First-principles data

Q: What does transition-state theory on optB88-vdW//r²SCAN+rVV10 (no better than guessing on published processes) give for the initial uptake of tetrakis(dimethylamido)hafnium after the inhibitor butyl(dimethylamino)dimethylsilane (100 Pa; a layer with a one-molecule gap in each cell wherever it stays) on bare W(110) versus amorphous Si3N4 with 4.3 NH2 and 4.3 NH per nm² (precursor at 10 Pa) (remark: r2SCAN+rVV10 missed its lab check on sticking probabilities; first steps on ideal surfaces, not a film's selectivity; one patch of a glass that a learned potential made; the limits are for a further step that takes 1 s or no time; the slab has a lower form; this approach missed its lab check on selectivity; uptake on W(110) is rough)?
A: The lower limit of log10 of the uptake rate on W(110) over that on Si3N4 (250 °C) is -6.4, the lower limit of log10 of the uptake rate on W(110) over that on Si3N4 (350 °C) is -5.5, the upper limit of log10 of the uptake rate on W(110) over that on Si3N4 (250 °C) is -3.5 and the upper limit of log10 of the uptake rate on W(110) over that on Si3N4 (350 °C) is -2.9.